Calculated properties

With rSCAN, we obtain for a 2D sheet of BiSbSeTe₂ (both in-plane lattice constants changed by +1%) (remark: doubtful) an electron affinity of 4.74 eV.
With PBE+D3(BJ), we obtain for Mg₃SSeTe in P3m1 an electron effective mass of 0.22 electron masses.